DFT results

1. step BH3* → BH2* + H* on hfac-precovered Ir(111) (1.9 hfac/nm²), 1.61 nm² cell, hfac: hexafluoroacetylacetonate: optB88-vdW//rev-vdW-DF2 (remark: the same calculation in rev-vdW-DF2 missed its lab check on clean surfaces' barriers; no saddle was found on the path; the clean surface's cell may differ in width; the clean surface's value is doubtful) coverage-induced shift of the proposed path's energy maximum (vs. clean surface, gas-phase reference) 0.28 eV
2. surface step Al(CH3)3(ads) → Al(CH3)2(ads) + CH3(ads) on Al/Ir-terminated IrAl(110) with a preadsorbed CH3 coverage of 7.8 nm⁻², slab area 1.02 × 10⁻¹⁴ cm² per cell: r2SCAN+rVV10//rev-vdW-DF2 (remark: the same calculation in rev-vdW-DF2 missed its lab check on clean surfaces' barriers; the surface itself rearranges; the layer rearranges into a higher form than its reference, and a lower one may exist; the clean surface was searched harder than the layer; getting through the layer probably has a higher barrier; no saddle was found on the path; it binds differently on the clean surface; the clean surface's value is doubtful) coverage-induced shift of the proposed path's energy maximum (vs. clean surface, gas-phase reference) 3.02 eV
3. the reaction Ru(EtCp)(dmpd)* → Ru(dmpd)* + (EtCp)* on Ru(10-15) precovered with 5.9 CO per nm², 1.69 nm² cell, dmpd: 2,4-dimethylpentadienyl: rev-vdW-DF2 (remark: this method missed its lab check on clean surfaces' barriers; no saddle was found on the path; the clean surface's value is doubtful; it binds differently on the clean surface) coverage-induced shift of the proposed path's energy maximum (vs. clean surface, gas-phase reference) 0.57 eV
4. the reaction Cu(hfac)(vtms)* → Cu(vtms)* + hfac* on Al-terminated θ-CuAl2(001) precovered with 5.5 C2H5 per nm², 1.83 nm² cell, hfac: hexafluoroacetylacetonate, vtms: vinyltrimethylsilane, SiC5H12: RPBE//rev-vdW-DF2 (remark: the surface itself rearranges; the layer rearranges into a higher form than its reference, and a lower one may exist; no saddle was found on the path; it binds differently on the clean surface) coverage-induced shift of the proposed path's energy maximum (vs. clean surface, gas-phase reference) 5.40 eV